Simulation summary

Compound & Space group & Method & E_form [eV atom⁻¹] & lab value \\
\hline
Si39C41 & P1, no. 1 & r2SCAN meta-GGA & -0.25 & - \\
AgCu3I4 & Pmn21 & r2SCAN meta-GGA & -0.21 & - \\
RhSeCl & R3m, no. 160 & r²SCAN+rVV10 & -0.76 & - \\
Pr3Nd2Pt2Bi & I-42m, no. 121 & r2SCAN meta-GGA & -0.95 & - \\
CuHgBe2AlTe5 & C222 & SCAN & -0.33 & - \\
TlV8Se14S2 & P2/m, no. 10 & r2SCAN meta-GGA & -0.86 & - \\
niobium digermanide & Fddd, no. 70 & r2SCAN meta-GGA & -0.30 & NbGe2 (P6222): formation enthalpy = -20.8 kcal/mol (298 K) \\
Lu2O2Te & Pnma, no. 62 & r2SCAN meta-GGA & -3.18 & - \\
CaLaAlGeN4 & P2_1, no. 4 & HSE06 hybrid DFT & -0.97 & - \\
Bi4Si3Se12 & I-43d, no. 220 & r²SCAN+rVV10 & -0.29 & - \\
Zn7TlAlGe7As16 & P-4, no. 81 & HSE06 hybrid DFT & -0.22 & - \\
BaBe12B & Fm-3c, no. 226 & r2SCAN meta-GGA & 0.05 & - \\